{"compound": "KSmTe2", "space_group": "R-3m", "method": "r2SCAN+rVV10", "second-order elastic constant C11 [GPa]": 62.5, "second-order elastic constant C12 [GPa]": 16.3, "second-order elastic constant C13 [GPa]": 19.6, "second-order elastic constant C33 [GPa]": 46.6, "second-order elastic constant C44 [GPa]": 22.6, "second-order elastic constant C14 [GPa]": 9.5}
{"compound": "MoY2SiO8", "space_group": "#82", "method": "DFT-r2SCAN", "remark": "elastically unstable", "second-order elastic constant C16 [GPa]": 60.2}